Calculated properties

As3BGaIn [P3m1, trigonal], neutral interstitial gallium, calculated in a cell of 24 atoms by PBEsol => density of states within about 0.4 eV of the Fermi level 0.185 states/eV per atom
B27 titanium monosilicide(100) surface, 13.1 Å thick by BLYP (remark: doubtful: it includes the strain energy of another functional's geometry) => surface energy 1.8 J/m2
hexagonal gadolinium sesquioxide(0001) surface, 17.5 Å thick by PBEsol => ionization energy 5.9 eV
silicon monophosphide (SiP), neutral silicon antisite on the phosphorus site (site 3 of 3) in a sheet, calculated in a cell of 36 atoms by PBEsol (remark: doubtful) => ionization energy 5.4 eV
TiHfCN [R-3m] by MACE-MPA-0 (machine-learned potential) (remark: without LO-TO splitting) => top optical phonon 634 cm-1
Mg2O3Zn(001) surface [Immm, orthorhombic], 13.6 Å thick by LDA (remark: doubtful: it includes the strain energy of another functional's geometry) => surface energy 2.3 J/m2
PbSnTe2 [P4/mmm, tetragonal] by PBE => bulk modulus 40 GPa
ordered SnSe0.25S1.75 [P3m1, trigonal], two-dimensional (2D) nanosheet, 1-layer slab by HSE06@PBE => computed band gap 2.1 eV
hexagonal CdH2O2, two-dimensional (2D) nanosheet, 3 ML by rev-vdW-DF2 => ionization energy 4.5 eV
Cd2Al4Se5S3 [Cm] by PBE+D3(BJ) => mean electron mass 0.19 m_e
As4CdIn6Sb3 [P1, triclinic], near configuration by r2SCAN+SOC (remark: doubtful: it includes the strain energy of another functional's geometry) => interaction energy of the pair (negative for attraction) 0.187 eV
SSeSn, two-dimensional (2D) nanosheet by PW91 (remark: doubtful) => ionization energy 6.3 eV